DFT results

Calculations on the product complex of the gas-phase reaction Hf(CH3)2Cp2 + SiH(NH2)3 → HfH(CH3)Cp2 + Si(CH3)(NH2)3 (singlet; second reactant: a molecular model of a hydride on nitride; surface modeled: silicon nitride) with r2SCAN-D4//ωB97X-D3(BJ) (remark: not checked against measurements) yield an enthalpy at 298 K relative to the separated reactants of -54.0 kJ/mol.

With PW6B95-D3(BJ)//ωB97X-D3(BJ), we obtain for the product complex of the gas-phase ligand exchange Ir(acac)(CO)2 + AlCl3 → IrCl(CO)2 + Al(acac)Cl2 (singlet; acac: acetylacetonate) (remark: not checked against measurements) an enthalpy at 298 K relative to the separated reactants of -172.4 kJ/mol.

Calculations on the reactant complex of the gas-phase protolysis WO2Cl2 + CH3OH → WO2(CH3O)Cl + HCl (singlet) with PW6B95-D3(BJ)//ωB97X-D3(BJ) (remark: not checked against measurements) yield an enthalpy at 298 K relative to the separated reactants of -48.2 kJ/mol.

With r2SCAN-D4//ωB97X-D3(BJ), we obtain for the encounter complex of Ni(CO)3 and H2O en route to the oxidative-addition product NiH(OH)(CO)3 in the gas phase (singlet state) (remark: not checked against measurements) an enthalpy at 298 K relative to the separated reactants of -34.9 kJ/mol.

With PBE0-D3(BJ)//ωB97X-D3(BJ), we obtain for the reactant complex of the gas-phase protolysis Ir(MeCp)(chd) + HCOOH → Ir(HCOO)(chd) + MeCpH (singlet; MeCpH: 1-methylcyclopentadiene, chd: 1,3-cyclohexadiene) (remark: not checked against measurements) an enthalpy at 298 K relative to the separated reactants of -30.9 kJ/mol.

Calculations on the product complex of the gas-phase ligand exchange RuOF4 + AlH3 → RuH(O)F3 + AlH2F (singlet) with PBE0-D3(BJ)//ωB97X-D3(BJ) (remark: not checked against measurements) yield an enthalpy at 298 K relative to the separated reactants of -323.2 kJ/mol.

With PBE0-D3(BJ)//ωB97X-D3(BJ), we obtain for the reactant complex of the gas-phase oxygen transfer Ru(tmm)(CO)2 + N2O → RuO(tmm)(CO)2 + N2 (singlet; tmm: trimethylenemethane) (remark: not checked against measurements) an enthalpy at 298 K relative to the separated reactants of -75.6 kJ/mol.

Calculations on an intermediate formed when InF3 undergoes gas-phase ligand exchange with Al(CH3)2Cl to yield InClF2 and Al(CH3)2F (spin multiplicity 1, containing both the breaking and the forming bonds) with PW6B95-D3(BJ)//ωB97X-D3(BJ) (remark: not checked against measurements) yield an enthalpy at 298 K relative to the separated reactants of -207.7 kJ/mol.

With PW6B95-D3(BJ)//ωB97X-D3(BJ), we obtain for the gas-phase H + TiBr4 abstraction product complex before dissociation into TiBr3 and HBr (S = 1/2) (remark: not checked against measurements) an enthalpy at 298 K relative to the separated reactants of -99.8 kJ/mol.

With r2SCAN-D4//ωB97X-D3(BJ), we obtain for the reactant complex of the gas-phase oxygen transfer Ir(acac)(CO) + N2O → IrO(acac)(CO) + N2 (singlet; acac: acetylacetonate) (remark: not checked against measurements; strong spin-orbit coupling is left out) an enthalpy at 298 K relative to the separated reactants of -116.2 kJ/mol.

Calculations on the reactant complex of the gas-phase oxidative addition Ru(Me-amd)2(CO) + HCl → RuH(Me-amd)2Cl(CO) (singlet; Me-amd: N,N'-dimethylacetamidinate) with PW6B95-D3(BJ)//ωB97X-D3(BJ) (remark: not checked against measurements) yield an enthalpy at 298 K relative to the separated reactants of -21.7 kJ/mol.

With PW6B95-D3(BJ)//ωB97X-D3(BJ), we obtain for the pre-reactive complex for HfCl4 + cyclo-(NHSiH2NHSiH2) → Hf(NHSiH2NHSiH2Cl)Cl3 (gas phase) (singlet; second reactant: a molecular model of a silazane ring of two Si; surface modeled: silicon nitride) (remark: not checked against measurements; a structure keeps a stray imaginary mode) an enthalpy at 298 K relative to the separated reactants of -87.5 kJ/mol.